Q: What does r²SCAN give for MoSb2 (space group Cmc2_1)?
A: The mean Bader charge on molybdenum atoms is 0.34 e and the mean Bader charge on antimony atoms is -0.17 e.

Q: What does r²SCAN give for La16Co5Ir3 (space group Cm)?
A: The mean Bader charge on lanthanum atoms is 0.89 e, the mean Bader charge on cobalt atoms is -1.64 e and the mean Bader charge on iridium atoms is -2.02 e.